At the r2SCAN level, a substitutional Re impurity at the Zn site in cubic ZnSe shows a shortest Re–Se separation, defect charge +2 of 2.40 Å, an off-center distance of the Re dopant, charge state +2 of 0.05 Å, a shortest Re–Se separation, defect charge +1 of 2.43 Å and an off-center distance of the Re dopant, charge state +1 of 0.04 Å.
According to DD-RSH-CAM, Re on Zn's site in MgZn3Se4 (space group P-43m) (an ordered alloy) has a shortest Re–Se separation, defect charge +3 of 2.35 Å, an off-center distance of the Re dopant, charge state +3 of 0.02 Å, a shortest Re–Se separation, defect charge +2 of 2.38 Å, an off-center distance of the Re dopant, charge state +2 of 0.02 Å, a shortest Re–Se separation, defect charge +1 of 2.48 Å and an off-center distance of the Re dopant, charge state +1 of 0.02 Å.